Calculated properties

crystal  space group  method  density [g/cm3]  energy relative to competing phases [meV per atom]  cohesion energy [eV/atom]
ScInSe3  P2_1/m, monoclinic  r2SCAN+rVV10  5.05  12  4.31